Computed values

1. MoP2O7 [P2_1, No. 4]: r2SCAN+U valence band effective density of states Nv at 300 K 8.2e+20 cm^-3, energy separation to the next valence band of the same spin 0.00 eV, energy distance to the opposite-spin VBM 1.38 eV